First-principles data

ordered Ga₀.₆Al₀.₄P₀.₆Sb₀.₄ (R3m, No. 160) by HSE12s => density of states within about 0.4 eV of the Fermi level 0.014 states/eV per atom
Cu₂Ag (I4/mmm, No. 139) by r2SCAN+D4 => density of states within about 0.4 eV of the Fermi level 0.288 states/eV per atom
Zr3Ti5N8 (F222), B substituting for N (site 2 of 5), 1 in 16 by r²SCAN => density of states within about 0.4 eV of the Fermi level 0.404 states/eV per atom
ZrTiV2N4 (R3m), Ni substituting for V (site 1 of 4), 25% Ni by r²SCAN (remark: doubtful: the cells may be in different spin or electronic states, so their differences needn't come from the stated change) => density of states within about 0.4 eV of the Fermi level 0.552 states/eV per atom, net spin moment of the cell 5.405 μB
Sn₂AuCo (P3̄m1, No. 164), Fe(Co) center, 1 in every 9 substituted by PBEsol => density of states within about 0.4 eV of the Fermi level 0.617 states/eV per atom, spin polarisation near the Fermi level -5.79 %, largest spin moment on one atom 1.516 μB
Mo2CrRuN4 (P-3m1), O substituting for N (next to 3 Mo and 3 Ru), 1 in 16 by PBEsol => density of states within about 0.4 eV of the Fermi level 0.642 states/eV per atom, spin polarisation near the Fermi level 0.42 %, net spin moment of the cell 0.286 μB, largest spin moment on one atom 1.013 μB
In₃CuIr₂Mg₃ (P6̄2m, No. 189), Li(Mg) center, 1 in every 9 substituted by HSE03 => density of states within about 0.4 eV of the Fermi level 0.328 states/eV per atom
Ti5Si3 (P63/mcm), Co substituting for Ti (15-fold site), 1 in 20 by HSE06 => density of states within about 0.4 eV of the Fermi level 0.457 states/eV per atom
ordered W₀.₇₅Mo₀.₂₅O₂ (Cm, No. 8), V(O)× center (site 4 of 8), 36-atom simulation cell by r2SCAN+rVV10 => density of states within about 0.4 eV of the Fermi level 0.256 states/eV per atom
Pd₅VAs (P4/mmm, No. 123) by HSE03 => density of states within about 0.4 eV of the Fermi level 0.285 states/eV per atom, spin polarisation near the Fermi level 36.56 %, largest spin moment on one atom 2.036 μB
Pt₂TaSSe₅ (Cm, No. 8), V(Pt)× center (next to 1 S and 5 Se), 36-atom simulation cell by r2SCAN+D3(BJ) => density of states within about 0.4 eV of the Fermi level 0.261 states/eV per atom
Sr2Au3Ga4Bi (C222), Pd substituting for Au (5-fold site), 1 in 9 by HSE06 => density of states within about 0.4 eV of the Fermi level 0.339 states/eV per atom